{"formula": "sapphire (alumina)", "case": "Co_Al, charge -1, spin 3/2, about C3 symmetry, nucleus: O with 3 Al at 1.81 to 1.93 Å and 1 Co at 2.14 Å, 2.14 Å from the atom with the most spin, mean of 3 alike", "xc": "HSE06", "¹⁷O Fermi contact term [MHz]": -11.8, "axial component of the ¹⁷O hyperfine tensor, (A∥ − A_iso)/2 [MHz]": -2.90, "¹⁷O quadrupole coupling constant [MHz]": 2.42, "electric field gradient asymmetry parameter": 0.65, "atomic spin population (Voronoi partitioning) [electrons]": 0.041, "site-projected net spin of s character (PAW sphere) [electrons]": 0.004}
{"formula": "HZO", "sg": "Pc", "case": "La_Hf-N_O associate, polar orthorhombic phase, Hf and Zr in alternate (001) planes, charge +1, spin 1/2, on the O site with 2 Hf and 2 Zr at a mean 2.19 Å, about C1 symmetry, nucleus: O with 2 Zr at 2.15 to 2.36 Å and 2 Hf at 2.18 to 2.33 Å, 2.57 Å from the atom with the most spin", "xc": "r2SCAN on HSE06 geometries", "remark": "this charge is never the stable one; in a test radical the isotropic part was over 25% off the all-electron value", "¹⁷O Fermi contact term [MHz]": -15.0, "axial component of the ¹⁷O hyperfine tensor, (A∥ − A_iso)/2 [MHz]": -7.31}
{"formula": "HfO2", "sg": "Pca21", "case": "W on Hf's site, charge -1, spin 3/2, about C1 symmetry, nucleus: O with 3 Hf at 2.03 to 2.12 Å, 2.79 Å from the atom with the most spin", "xc": "HSE06", "remark": "the electron may be partly the host's own", "¹⁷O Fermi contact term [MHz]": -10.5, "axial component of the ¹⁷O hyperfine tensor, (A∥ − A_iso)/2 [MHz]": -1.11, "¹⁷O quadrupole coupling constant [MHz]": 0.80, "electric field gradient asymmetry parameter": 0.88, "atomic spin population (Voronoi partitioning) [electrons]": 0.043, "site-projected net spin of s character (PAW sphere) [electrons]": 0.003}
{"formula": "m-zirconia", "case": "C_O-Sr_Zr associate, charge +1, spin 1/2, on the O site with 3 Zr at a mean 2.09 Å, about C1 symmetry, nucleus: O with 1 C at 1.44 Å and 4 Zr at 2.24 to 2.71 Å, 1.44 Å from the atom with the most spin", "xc": "r2SCAN on HSE06 geometries", "remark": "this charge is never the stable one; in a test radical the isotropic part was over 25% off the all-electron value", "¹⁷O Fermi contact term [MHz]": -13.7, "axial component of the ¹⁷O hyperfine tensor, (A∥ − A_iso)/2 [MHz]": -7.97}
{"formula": "magnesium oxide", "case": "F_O-Ga_Mg associate, charge +1, spin 1/2, about C4v symmetry, nucleus: O with 6 Mg at 2.07 to 2.11 Å, 4.66 Å from the atom with the most spin, mean of 4 alike", "xc": "PBEsol on HSE06 geometries", "remark": "this charge is never the stable one", "¹⁷O Fermi contact term [MHz]": -6.44, "axial component of the ¹⁷O hyperfine tensor, (A∥ − A_iso)/2 [MHz]": -0.38, "¹⁷O quadrupole coupling constant [MHz]": 0.10, "atomic spin population (Voronoi partitioning) [electrons]": 0.003}
{"formula": "bixbyite yttrium oxide", "case": "F_O-Hf_Y associate, charge -2, spin 1, on the Y site with 6 O at a mean 2.28 Å, about C1 symmetry, nucleus: O with 4 Y at 2.21 to 2.32 Å, 2.23 Å from the atom with the most spin", "xc": "PBEsol on HSE06 geometries", "¹⁷O Fermi contact term [MHz]": -5.88, "axial component of the ¹⁷O hyperfine tensor, (A∥ − A_iso)/2 [MHz]": -1.56, "¹⁷O quadrupole coupling constant [MHz]": 0.90, "atomic spin population (Voronoi partitioning) [electrons]": 0.062}